Calculated properties

We ran LAK on an extra H atom at an interstitial site in an amorphous HfO₂ stack between TiN(001) electrodes, O-enriched by 5.2 per nm² (3.2 Å inside the electrode from interface 1, 8.6×10¹³ per cm²) (remark: one site in one model; not checked against measurements) and found that its E^f at EF of the metal electrode, vs. H₂ molecules is 2.40 eV.

When an O vacancy in a sandwich of amorphous Al₂O₃ between TiN(001) electrodes (5.4 Å from the electrode's outer plane at interface 1, in the amorphous Al2O3, at a site bonded to 3 Al, 8.6×10¹³ per cm²) is calculated with LAK (remark: one site in one model; includes a wider rearrangement of the stack; a lone defect's would differ; not checked against measurements), the E^f at EF of the metal electrode, vs. O₂ molecules is 5.26 eV, the scavenging energy to move this site's O into the electrode (negative if favourable), on an inner site of the electrode's N, which is pushed towards the interface or into it is 5.84 eV, the E_scav(O), this site → pre-existing V_N in the electrode (negative = exothermic) is 0.77 eV and the energy cost of taking O from this site to the nearer interface (negative = energy gain) is 0.10 eV.

When Al in place of Ti in the a-SiO₂ stack between TiN(001) electrodes, with an added 1.7 O/nm² (in the electrode's outer plane at interface 1, at a site bonded to 5 N, 8.6×10¹³ per cm²) is calculated with r2SCAN (remark: one site in one model; not checked against measurements), the E_form at the electrode's EF, chemical potentials from fcc Al and hcp Ti is 1.84 eV.

We ran LAK on Mg on Hf's site in a stack of orthorhombic Hf0.5Zr0.5O2 between TiN(111) electrodes with 5.6 more O per nm² (3.0 Å from the electrode's outer plane at interface 1, at a site bonded to 7 O, 6.3×10¹³ per cm²) (remark: one site in one model; not checked against measurements) and found that its formation energy at the electrode's Fermi level (against hcp Mg and hcp Hf) is -0.79 eV.

When an O vacancy in a stack of amorphous ZrO2 between Pt(111) electrodes (2.1 Å from the electrode's outer plane at interface 2, at a site bonded to 1 Pt + 3 Zr, 9.9×10¹³ per cm²) is calculated with HSE06 (remark: one site in one model; includes a wider rearrangement of the stack; run without spin; not checked against measurements), the E^f at EF of the metal electrode, vs. O₂ molecules is 2.23 eV, the scavenging energy for moving this site's O to an interstitial site inside the electrode (negative = favourable) is 3.12 eV and the energy cost of taking O from this site to the nearer interface (negative = energy gain) is 1.06 eV.

When interstitial N in a heterostructure of monoclinic HfO₂(001) between TaC(001) electrodes (2.0 Å from the electrode's outer plane at interface 1, 7.5×10¹³ per cm²) is calculated with LAK (remark: one site in one model; the defect moves or rebonds away from this site; not checked against measurements), the E^f at EF of the metal electrode, vs. N₂ molecules is -2.25 eV.

When C_O in a stack of (010)-oriented m-ZrO₂ between (001)-oriented TiN electrodes with an O excess of 5.5 nm⁻² (10.0 Å from the electrode's outer plane at interface 1, in the monoclinic ZrO2, at a site bonded to 3 Zr, 9.2×10¹³ per cm²) is calculated with r2SCAN (remark: one site in one model; a lone defect's would differ; not checked against measurements), the E_form at the electrode EF vs. graphite and molecular O₂ is 8.99 eV.

We ran LAK on interstitial N in a stack of monoclinic HfO₂(010) sandwiched between Mo(110) electrodes (1.4 Å from the electrode's outer plane at interface 1, 9.4×10¹³ per cm²) (remark: one site in one model; not checked against measurements) and found that its E^f at EF of the metal electrode, vs. N₂ molecules is -2.62 eV.